{"compound": "Ni₃Fe₂O₆", "space_group": "No. 12", "method": "r2SCAN+U", "calculated energy gap [eV]": 2.0}
{"compound": "NaBeN", "space_group": "No. 64", "method": "HSE06", "calculated Eg^dir [eV]": 2.46}
{"compound": "GdMnO₄", "space_group": "No. 141", "method": "r2SCAN+U", "formation energy per atom [eV/atom]": -2.5}
{"compound": "Mn₂NbO₃F₃", "space_group": "No. 4", "method": "r2SCAN+U", "calculated Eg^dir [eV]": 3.15}
{"compound": "Cs₃Sb₇", "space_group": "No. 186", "method": "HSE06", "calculated Eg^dir [eV]": 1.75}
{"compound": "Rb₂FeI₄", "space_group": "No. 2", "method": "r2SCAN+U+rVV10", "formation energy per atom [eV/atom]": -1.2}
{"compound": "WCl4", "space_group": "C2/m", "method": "r2SCAN+U", "density [g cm⁻³]": 4.06, "energy relative to competing phases [meV per atom]": 34, "lab value": "WCl4 (orthorhombic): density 4.624 g/cm³"}
{"compound": "Si₄B₂O₉F₄", "space_group": "No. 1", "method": "PBE", "magnetization M [μB/atom]": 0.0}
{"compound": "ordered SrZrTe₀.₅Se₂.₅", "space_group": "No. 11", "method": "r2SCAN+D3", "density [g cm⁻³]": 5.46, "energy relative to competing phases [meV per atom]": 23, "total DOS at the Fermi energy [per eV per atom]": 0.04}
{"compound": "LiVOF", "space_group": "No. 123", "method": "r2SCAN", "atomic volume [Å3/atom]": 9}
{"compound": "LiReO₄ (lithium perrhenate)", "space_group": "No. 82", "method": "HSE06", "calculated Eg^dir [eV]": 5.99}
{"compound": "Pb2OF2", "space_group": "P-3m1", "method": "HSE06", "calculated energy gap [eV]": 2.5}